Calculated properties

Within HSE06, Ba2Sn3PbTe6 in Cm (remark: doubtful: it includes the strain energy of another functional's geometry) is found to have a formation energy referenced to the P-3m1 phases of BaPb₂Te₃ and BaSn₂Te₃ of 0.608 meV atom⁻¹.